First-principles data

4H-SiC (P63mc) with Bi on 1.56% of the C sites (7.6×10²⁰ cm⁻³), periodic array of neutral dopants, site beside 4 Si (hexagonal), at the undoped r2SCAN lattice, site symmetry 3m, no spin-orbit coupling / r2SCAN meta-GGA (remark: the same calculation in HSE06 missed its lab check; another form is close in energy, and other methods may prefer it) / cc component of the optical mass tensor for undoped host bands rigidly filled to the same electron density 0.556 mₑ / rigid-band optical mass m*_opt perpendicular to c of the undoped crystal at matched electron density 0.375 mₑ
GaAlAs₂ in the P-4m2 structure with 1.56% substitution of As by C (3.4×10²⁰ cm⁻³), ordered alloy, periodic array of neutral dopants, at the undoped r2SCAN lattice, no spin-orbit coupling / TASK on r²SCAN geometries (remark: the same calculation in HSE06 missed its lab check) / optical effective mass along c of the undoped host in the rigid-band approximation at the same hole concentration 0.460 mₑ / optical mass m*_opt normal to c (undoped host, rigid bands, same hole concentration) 0.466 mₑ
InGaZnO₄:Br (R3m, 2.78% substitution on the O site, [Br] = 1.4×10²¹ cm⁻³), crystal with Ga and Zn in separate layers, periodic array of neutral dopants, site beside 1 Ga and 3 Zn, at the undoped r2SCAN lattice, site symmetry m, no spin-orbit coupling / HSE06 on r²SCAN geometries (remark: this method missed its lab check) / cc component of the optical mass tensor for undoped host bands rigidly filled to the same electron density 0.534 mₑ / rigid-band optical mass m*_opt perpendicular to c of the undoped crystal at matched electron density 0.424 mₑ
InGaZnO₄:P (R3m, 11.1% substitution on the Zn site, [P] = 1.4×10²¹ cm⁻³), crystal with Ga and Zn in separate layers, periodic array of neutral dopants, at the undoped r2SCAN lattice, site symmetry m, no spin-orbit coupling / r2SCAN meta-GGA (remark: the same calculation in HSE06 missed its lab check; the host is distorted throughout the cell; another form is close in energy, and other methods may prefer it) / cc component of the optical mass tensor for undoped host bands rigidly filled to the same electron density 0.519 mₑ / rigid-band optical mass m*_opt perpendicular to c of the undoped crystal at matched electron density 0.444 mₑ
InAlP₂ (space group P-4m2) with 12.5% of the Al atoms replaced by Si (1.4×10²¹ cm⁻³), ordered alloy, periodic array of neutral dopants, at the undoped r2SCAN lattice, no spin-orbit coupling / LAK on r²SCAN geometries (remark: the same calculation in HSE06 missed its lab check) / cc component of the optical mass tensor for undoped host bands rigidly filled to the same electron density 0.409 mₑ / rigid-band optical mass m*_opt perpendicular to c of the undoped crystal at matched electron density 0.542 mₑ
2H-CdS (P6₃mc) doped with Br at 6.25% of the S sites (1.2×10²¹ Br per cm³), periodic array of neutral dopants, at the undoped r2SCAN+rVV10 lattice, no spin-orbit coupling / TASK on r²SCAN geometries (remark: the same calculation in HSE06 missed its lab check) / cc component of the optical mass tensor for undoped host bands rigidly filled to the same electron density 0.495 mₑ / rigid-band optical mass m*_opt perpendicular to c of the undoped crystal at matched electron density 0.549 mₑ
2H polytype of MoSe₂ (P63/mmc) with antimony replacing 6.25% of the selenium (2.0×10²¹ dopant atoms per cm³), bulk layered crystal, periodic array of neutral dopants, at the undoped r2SCAN+rVV10 lattice, no spin-orbit coupling / LAK on r²SCAN+rVV10 geometries (remark: the same calculation in HSE06 missed its lab check) / optical effective mass along c of the undoped host in the rigid-band approximation at the same hole concentration 1.57 mₑ / optical mass m*_opt normal to c (undoped host, rigid bands, same hole concentration) 0.903 mₑ
wurtzite CdS, space group P6₃mc (No. 186), doped with Al at 1.39% of the Cd sites (2.8×10^20 cm^-3), periodic array of neutral dopants, at the undoped r2SCAN+rVV10 lattice, no spin-orbit coupling / TASK on r²SCAN geometries (remark: the same calculation in HSE06 missed its lab check) / cc component of the optical mass tensor for undoped host bands rigidly filled to the same electron density 0.306 mₑ / rigid-band optical mass m*_opt perpendicular to c of the undoped crystal at matched electron density 0.346 mₑ